Calculations on ordered ZnSe₀.₇₅S₀.₂₅ (space group #160) with hybrid DFT (HSE06) yield a net moment of 0.0 μB/atom.
Calculations on Sr2PdIn3 (space group P3m1) with DFT (r2SCAN) yield a net moment of 0.0 μB/atom.
Calculations on Fe₈Co₃ (space group #12) with DFT (r2SCAN) yield a net moment of 2.5 μB/atom.
With hybrid DFT (HSE06), we obtain for zinc-blende AlAs (space group F-43m) a net moment of 0.0 μB/atom.
Calculations on Sr2CoSbO6 (space group C2/m) with r2SCAN+U+rVV10 yield a net moment of 0.0 μB/atom.
Calculations on AcNi2Si2 (space group C2/c) with DFT (r2SCAN) yield a net moment of 0.0 μB/atom.
With r2SCAN+rVV10, we obtain for KGe₂N₃ (space group #36) a net moment of 0.0 μB/atom.
With DFT (r2SCAN), we obtain for Sr₃Rh₂O₇ (space group #139) (remark: the magnetic order is undecided) a net moment of 0.2 μB/atom.
With DFT (r2SCAN), we obtain for V₂F₇ (space group #74) a net moment of 0.2 μB/atom.
With r2SCAN+rVV10, we obtain for BaSr(O2)2 (space group C2/m) a net moment of 0.0 μB/atom.
With DFT (r2SCAN), we obtain for La2Mn3IrSi4 (space group P-4m2) a net moment of 0.4 μB/atom.
Calculations on beta-ferrous molybdate with r2SCAN+U yield a net moment of 0.0 μB/atom.
With DFT (r2SCAN), we obtain for GdY₂Ni₉ (space group #166) a net moment of 0.4 μB/atom.
Calculations on L12 Ni₃Cu with DFT (r2SCAN) yield a net moment of 0.4 μB/atom.
With DFT (r2SCAN), we obtain for ordered Ag₂Se₂.₅S₀.₅ (space group #59) a net moment of 0.0 μB/atom.
Calculations on Tm₃NiSi₃ (space group #12) with DFT (r2SCAN) (remark: 4f moments left out) yield a net moment of 0.0 μB/atom.
With DFT (r2SCAN), we obtain for HfN (space group P-6m2) a net moment of 0.0 μB/atom.
Calculations on trilithium hexafluoroferrate (space group #148) with DFT (r2SCAN) (remark: the magnetic order is undecided) yield a net moment of 0.0 μB/atom.
With DFT (r2SCAN), we obtain for WPt₁₂ (space group #204) a net moment of 0.0 μB/atom.
With hybrid DFT (HSE06), we obtain for K2AuP (space group Cmcm) a net moment of 0.0 μB/atom.
With DFT (r2SCAN), we obtain for Nb₄GaB (space group #63) a net moment of 0.0 μB/atom.
Calculations on Cu₃In₂GaS₆ (space group #5) with hybrid DFT (HSE06) yield a net moment of 0.0 μB/atom.
With r2SCANh, we obtain for AgAl3As2Te2 (space group P-4m2) a net moment of 0.0 μB/atom.
With r2SCAN+rVV10, we obtain for Ag₂BeSnTe₄ (space group #82) a net moment of 0.0 μB/atom.
With HSEsol, we obtain for Cd₂ZnTe₃ (space group #9) a net moment of 0.0 μB/atom.
Calculations on PbHo3Te2 (space group Immm) with r2SCAN+rVV10 (remark: 4f moments left out) yield a net moment of 0.0 μB/atom.
With DFT (r2SCAN), we obtain for Er₂PdGa₃ (space group #8) (remark: 4f moments left out) a net moment of 0.0 μB/atom.
With DFT-PBEsol, we obtain for L21 Au₂TiIn a net moment of 0.0 μB/atom.
Calculations on barium ferrate(VI) (space group #88) with DFT (r2SCAN) yield a net moment of 0.0 μB/atom.
With r2SCAN+rVV10, we obtain for Co₂PdTe₆ (space group #162) a net moment of 0.0 μB/atom.
With DFT (r2SCAN), we obtain for Mg₇Ga (space group #225) a net moment of 0.0 μB/atom.
Calculations on Lu2UO6 (space group P321) with DFT (r2SCAN) yield a net moment of 0.0 μB/atom.